Q: What does DFT (r2SCAN) give for the (112) surface of MoMn$_{2}$B$_{4}$ in Immm, #71?
A: The work function is 4.8 eV.